First-principles data

a-Al$_2$O$_3$ with F coverage of 7.2 nm⁻², surface Al atom (bonded to F and 3 O; 1.6 Å below the adsorbate-free surface's top heavy atom) beside intact adsorbed H2O, surface concentration Γ = 0.90 nm⁻² by r2SCAN+rVV10 (remark: one small patch, and a learned potential made the glass; the surface is metastable, as it has a lower form; a bond of the surface opens) → Al–F bond length 1.65 Å, smallest bonded Al–O distance 1.76 Å, max. Al-O bond distance 1.85 Å